Compound	Space group	Case	Theory	ε_zz (z normal to the (0001) plane) [%]
Li7TaO6	R3, no. 146	biaxially strained by +0.5% in the (0001) plane	PBE	-0.345
Ga2SeS	P-6m2, no. 187	biaxially strained by -0.5% in the (0001) plane	PBE+D3(BJ)	0.289
Co4GeSi3	R3, no. 146	biaxially strained by +1.5% in the (0001) plane	r²SCAN	-1.065
C	R-3m, no. 166	biaxially strained by +0.8% in the (0001) plane	rev-vdW-DF2	0.196
SnSiGe2	P63mc	-0.8% biaxial strain in the (0001) plane	PBEsol	0.326
WMo3N4	P-3m1, no. 164	biaxially strained by +3% in the (0001) plane	PBE	-1.667
InGa3O6	R3, no. 146	biaxially strained by +1% in the (0001) plane	LDA	-0.847
MoSeTe	P-6m2, no. 187	biaxially strained by -1.5% in the (0001) plane	PBE+D3(BJ)	0.657
GaInSb2	P3m1, no. 156	biaxially strained by +1% in the (0001) plane	LDA	-0.478
NbV2MoS6	R3, no. 146	biaxially strained by +1.5% in the (0001) plane	PBEsol	-1.675
LaRu3As2	P6/mmm, no. 191	biaxially strained by -1.6% in the (0001) plane	PBEsol	1.268
NbTaN2	P-6m2, no. 187	biaxially strained by -1.5% in the (0001) plane	PBE	0.822
W2SeTe3	P3m1	-2.4% biaxial strain in the (0001) plane	PBE+D3(BJ)	1.046
Co6ZrSiGe5	P6mm, no. 183	biaxially strained by -3% in the (0001) plane	PBEsol	1.617
PbSnS3	R3m, no. 160	biaxially strained by +2.4% in the (0001) plane	rev-vdW-DF2	-4.351
Sb2Se2Te	R-3m, no. 166	biaxially strained by +3% in the (0001) plane	PBE+D3(BJ)	-3.326
In4PAsSb2	P3m1, no. 156	biaxially strained by -2.25% in the (0001) plane	r²SCAN	1.211
CuPb4Se4S4	R3m, no. 160	biaxially strained by +2.4% in the (0001) plane	PBE	-1.983
CaCu5-type LaCo5	-	biaxially strained by +2% in the (0001) plane	PBEsol	-2.046
K4Cl3Br	R-3m, no. 166	biaxially strained by +1% in the (0001) plane	PBEsol	-1.065
Ta4WVC6	P3m1, no. 156	biaxially strained by -2.4% in the (0001) plane	PBE	1.980
Co2Ni3Si10	R-3m, no. 166	biaxially strained by -0.8% in the (0001) plane	PBEsol	0.531
PdNiGe	P3m1, no. 156	biaxially strained by -0.8% in the (0001) plane	PBE	2.012
PtNiTe2	R3m, no. 160	biaxially strained by -0.5% in the (0001) plane	PBE+D3(BJ)	0.644